First-principles data

Task: estimate the r²SCAN result for an As–O defect pair (AsC–OC) in diamond (carbon) (charge +1, Cs symmetry).
Answer: average distance between the defect O atom and 2 neighboring C atoms 1.418 Å and total spin magnetic moment 0 Bohr magnetons